Computed values

(010) monoclinic Nb6Ti2Zr surface (C2/m), 6.9 Å thick layer by AM05 (remark: doubtful: it includes the strain energy of another functional's geometry) => surface energy γ 2.20 J/m2
monoclinic TiZrSb2 (P21) by DFT-PBEsol => lowest zone-centre optic mode frequency (negative when imaginary) 98.29 cm^-1